First-principles data

LDA gives Fe2YSi2 (I4/mmm) (biaxial ε_∥ = +1%, (001) plane) an average DOS within approximately ±0.2 eV of the Fermi level of 0.860 states/eV per atom.